DFT results

| Compound | Space group | System | Method | Remark | Result |
|---|---|---|---|---|---|
| KSr2V4Si2N11 | P4bm | - | DFT-r2SCAN | - | net moment 0.00 μB/atom |
| TiSc3B8 | No. 191 | - | anisotropic Eliashberg theory in r²SCAN | - | superconducting temperature by anisotropic Eliashberg theory in r2SCAN 0.0 K |
| Zn2Ag6Cu3Si2 | No. 217 | - | DFT-r2SCAN | - | shear modulus 27 GPa; Young's modulus 75 GPa |
| ScB | Cmcm | - | r²SCAN+rVV10 | the magnetic order is undecided | net moment 0.12 μB/atom |
| TaCoN2 | No. 166 | - | DFT-r2SCAN | the magnetic order is undecided | largest atomic moment 1.97 μB; magnetisation 0.00 T |
| KGe2AsTe | P42 | - | DFT-r2SCAN | - | volume 29.3 Å³/atom |
| Fe2SrO4 | No. 62 | - | DFT-r2SCAN | - | net moment 0.00 μB/atom |
| Pd5NiMg6 | No. 164 | - | r²SCAN, for the best-conducting or the mean polarisation | above a zero of ε1 at 6.93 eV that is too damped to count | energy of the lowest plasmon for the best-conducting or the mean polarisation 12.82 eV |
| γ-tristrontium tungstate | - | - | r²SCANh | - | electronic permittivity 3.80; lowest optical vibration at Γ -23 cm⁻¹; highest vibration at Γ, with the longitudinal shift 854 cm⁻¹ |
| sodium lutetium fluoride | No. 143 | - | DFT-r2SCAN | - | volume 11.6 Å³/atom |
| Ni4VO8PF2 | No. 4 | - | r²SCAN+U | - | density 4.09 g/cm³; energy above competing phases 29 meV/atom |
| Zn2BeSe2Br2 | P-4m2 | - | a calculation of effective masses (r²SCAN on HSE06's structure, without spin-orbit coupling) | - | density-of-states mass of the electrons 0.63 mₑ; density-of-states mass of the holes 4.57 mₑ; mean hole mass 1.61 mₑ; electrons' least distance to the next band, among the states near their edge 0.22 eV; electron mass in the lightest direction 0.27 mₑ; electron mass in the heaviest direction 14.68 mₑ |
| Ir3HfTe2 | No. 164 | - | r²SCAN+D4 | - | net moment 0.00 μB/atom |
| Ag3Cs7 | No. 164 | - | DFT-PBEsol | - | volume 79.3 Å³/atom |
| InTi3O | No. 63 | - | DFT-r2SCAN | - | phonon-limited resistivity at 300 K along the best direction in r2SCAN, with any correction for spin-orbit coupling 32.43 μΩ cm |
| FeCuSm2O6 | No. 14 | - | r²SCAN+U | 4f levels left out | calculated band gap 0.70 eV |
| Fe4TlLiO8 | No. 216 | - | r²SCAN+U | - | net moment 0.00 μB/atom |
| Mg5Ga3 | I4/mcm | - | DFT-r2SCAN | - | ratio of the second-greatest to the greatest of the three principal plasma energies 0.86; share of sunlight that a flat surface absorbs 16 %; transmittance of daylight through a film 10 nm thick 19 %; plasmonic quality −ε1/ε2 at 532 nm 1.73; reflectance at 532 nm 81 %; contrast of the reflectance between polarisations at 532 nm 5 points |
| ZnGa2ZrN4 | P3m1 | - | DFT-r2SCAN | - | volume 11.8 Å³/atom |
| SnInAg5 (11-1) | No. 15 | - | DFT-r2SCAN | - | surface energy 0.74 J/m2 |
| VCuRb2O4 (101) | No. 31 | - | DFT-r2SCAN | perhaps lowered by a distortion | surface energy 0.15 J/m2 |
| Nb2MgN3 | No. 193 | - | DFT-PBEsol | - | volume 10.2 Å³/atom |
| ScTi4N5 | I4/mmm | - | DFT-r2SCAN | - | phonon-limited resistivity at 300 K 23.7 μΩ cm |
| Zr7Al2MgN11 | No. 8 | - | DFT-r2SCAN | - | volume 12.1 Å³/atom |
| NiFeB2 | No. 38 | double counting: fixed, bands: r2scan, kelvin: 600 | r²SCAN+DMFT at 600 K with a fixed double counting, paramagnetic, with an assumed rate for phonons | - | resistivity at 600 K by DMFT 120 μΩ cm |
| Mn2CoKO6 | No. 2 | - | r²SCAN+U | - | shear modulus 50 GPa; Young's modulus 132 GPa |
| Al2Y6O | No. 225 | - | DFT-PBEsol | - | density 4.74 g/cm³; energy above competing phases 60 meV/atom; states at Fermi level 0.63 per eV per atom |
| PdCdLa2O6 | No. 14 | - | Boltzmann equation in r²SCAN | - | share of the lattice thermal conductivity that is tunnelling between modes at 300 K by the Boltzmann equation in r2SCAN 13.96 %; ratio of the best direction's lattice thermal conductivity to the worst's at 300 K by the Boltzmann equation in r2SCAN 1.09; lattice thermal conductivity in its worst direction at 300 K by the Boltzmann equation in r2SCAN 2.90 W/(m K); mean width of the phonons, as a share of their frequency, at 300 K by the Boltzmann equation in r2SCAN 3.03 %; mean lattice thermal conductivity in r2SCAN at 300 K 3 W/(m K) |
| Pb2Ag5O6 | No. 162 | - | DFT-r2SCAN | - | phonon-limited resistivity at 300 K along the best direction in r2SCAN 41.20 μΩ cm; ratio of the highest to the lowest resistivity by direction in r2SCAN 1.91; phonon-limited resistivity at 77 K by Ziman's formula in r2SCAN 5.54 μΩ cm; rise of the phonon-limited resistivity with temperature at 300 K in r2SCAN 0.414 % per K; Drude lifetime of the electrons at 300 K 17.0 fs; plasma energy in r2SCAN 2.43 eV |
| GaLiGe2P4 | No. 121 | - | r²SCAN+rVV10 | - | bulk modulus 73 GPa |
| Ti2Tl6O7 | No. 12 | - | r²SCAN+rVV10 | - | density 7.95 g/cm³; energy above competing phases 14 meV/atom; cohesive energy 4.72 eV/atom |
| Co3CuO6 (100) | No. 12 | - | DFT-r2SCAN | - | surface energy 0.93 J/m2 |